{"compound": "orthorhombic InTa3", "space_group": "Cmmm, #65", "method": "PBEsol", "E_form [eV atom⁻¹]": 0.07}
{"compound": "tetragonal AgOY", "space_group": "P4/nmm, #129", "system": "on the lattice of LaAgO", "method": "r2SCAN", "lowest optical phonon frequency at Γ (imaginary shown as negative) [cm-1]": 11.27}
{"compound": "monoclinic AuO4Sb", "space_group": "C2/c, #15", "method": "LDA", "GH [GPa]": 23.90, "E_VRH [GPa]": 60.21, "Voigt-Reuss-Hill Poisson ratio ν_VRH": 0.260, "longitudinal acoustic velocity (polycrystalline average) [km/s]": 3.320, "isotropic aggregate VS [km/s]": 1.892}
{"compound": "tetragonal BaZn3", "space_group": "P4/mmm, #123", "method": "r2SCAN", "out-of-plane (c-axis) ρλ product [10⁻¹⁶ Ω m²]": 23.74}
{"compound": "cubic Ba3MgO", "space_group": "Pm-3m, #221", "system": "+2% biaxial strain in the (001) plane, other dimensions held", "method": "PBEsol", "mean density of states in a window of roughly ±0.2 eV centred on EF [states/eV per atom]": 1.010, "strain energy [meV atom⁻¹]": 4.613, "mean biaxial stress (tension positive) [GPa]": 1.089}
{"compound": "tetragonal Al2CdZn2", "space_group": "I4/mmm, #139", "system": "on the lattice of Zn2InAl2", "method": "r2SCAN", "calculated bandgap [eV]": 0.00}
{"compound": "orthorhombic BaMgS2", "space_group": "Pnma, #62", "method": "PBEsol+D3", "remark": "doubtful: it includes the strain energy of another functional's geometry", "E_form [eV atom⁻¹]": -1.94}
{"compound": "orthorhombic BiHgPSn", "space_group": "I2_12_12_1, #24", "method": "r2SCAN", "remark": "doubtful: the average over energy may be far from the value at the Fermi level itself, and can even change the other way", "mean density of states in a window of roughly ±0.2 eV centred on EF [states/eV per atom]": 0.120}
{"compound": "tetragonal IrPt3", "space_group": "I4/mmm, #139", "method": "PBEsol", "intrinsic resistivity at 300 K [μΩ·cm]": 12.7}
{"compound": "rhombohedral Ga5In2Sb7", "space_group": "R3m, #160", "method": "PBE0", "calculated lowest direct bandgap [eV]": 0.837}
{"compound": "SiGe3", "space_group": "R3m", "method": "LDA", "volume per atom [A^3/atom]": 21.8}
{"compound": "trigonal Ge3PbSiSn7", "space_group": "P3m1, #156", "system": "at 3 GPa", "method": "PBEsol", "lowest optical phonon frequency at Γ (imaginary shown as negative) [cm-1]": 22.23}